DFT results

HgCd2Se2S (Cmc21) / AMSET without the carriers' screening of phonons (r2SCAN's bands fitted to HSE06's, with spin-orbit coupling) / μ_p at 600 K from AMSET 7 cm²/Vs / (S²σ)_max for hole doping (AMSET, T = 600 K) 9.1 μW/(cm K²) / AMSET thermopower at 600 K for 10¹⁹ cm⁻³ hole doping 416 μV/K / peak p-type ZT at 600 K with an assumed lattice thermal conductivity 0.31 / AMSET hole mobility along the second-best axis at 600 K 7 cm²/Vs / Fröhlich scattering rate for holes in the pristine material at 600 K 234.9 per ps
Sr4Zn3Si5 (P63/mmc) / r2SCAN / calculated bandgap energy 0.0 eV
Sc2BC2 (I4/mmm) / r2SCAN / ρ(300 K) for 8 nm × 8 nm wire (r2SCAN, SOC-corrected where applicable) 18.4 micro-ohm cm / electron mean free time in the Drude model at 300 K 16.4 fs / ρ_ph(77 K) from Ziman's formula (r2SCAN, with any SOC correction) 0.90 micro-ohm cm / Drude plasma frequency calculated with r2SCAN 3.86 eV / phonon-limited TCR at 300 K (r2SCAN, including any SOC correction) 0.493 % per K / resistivity anisotropy ρ_max/ρ_min (r2SCAN, with any spin-orbit correction) 2.51
Ba3Pd6In5 intermetallic (Immm) / isotropic Eliashberg theory in r2SCAN / isotropic Eliashberg T_c 0.8 K
ordered Sr0.5Ca0.5O (P4/mmm) / r2SCAN0 (remark: without LO-TO splitting) / highest phonon wavenumber at q = 0 (without LO–TO splitting) 398 cm⁻¹
SrMo2O12As2 (P21/c) / r2SCAN+rVV10 / summed intensity of all IR-active modes within 770–1250 cm⁻¹ per unit volume 34.59 km/mol per Å³
TiFe4Ni15 intermetallic (P4/mmm) / r2SCAN (remark: the magnetic order is undecided) / net spin moment 1.1 Bohr magnetons per atom
Sc4NiBi2 intermetallic (I4/mcm), (110)-oriented surface, spin-unpolarized / r2SCAN / specific surface energy 0.8 J/m^2
Cd2SiO4 (R-3) / r2SCAN with independent particles and HSE06's gap / Abbe number (ν_d) 31.3 / variation of the optical absorption onset with polarisation 0.18 eV / ε_∞ (IPA) 2.93 / photovoltaic efficiency limit for an absorber thickness of 500 nm 0.2 % / α at λ = 589 nm 0.00 per μm
AgGaTe2 (I-42d) / r2SCAN / max. principal κ_L (300 K, BTE, r2SCAN) 1.74 W/m-K
BaMo2O4(PO4)2 (P21/c) / HSE06 / calculated bandgap energy 4.5 eV
La2ZnTiO6 (P21/c), temperature: 300 / HSE06 / phonon thermal conductivity along c at 300 K from Boltzmann transport calculations with the HSE06 hybrid functional 3.47 W/m-K
YAgAl2 (Cmcm) / r2SCAN / cell volume per atom 20 Å3/atom
LiSrIn4 (Immm) / r2SCAN / current spin polarisation (positive for majority spin) 0.00 % / lowest plasma frequency ω_p along any direction 4.07 eV / maximum directional plasma frequency ω_p,max 4.27 eV / resistivity × mean free path (ρλ) 25.2 10⁻¹⁶ Ω m² / ρλ along the best axis 22.7 10⁻¹⁶ Ω m² / (ρλ)_max (worst axis) 27.0 10⁻¹⁶ Ω m²
NiHoO3 perovskite (Pnma), (121)-oriented surface / r2SCAN / specific surface energy 1.5 J/m^2
ScSbS3 (P21/m) / HSE06 / calculated bandgap energy 1.3 eV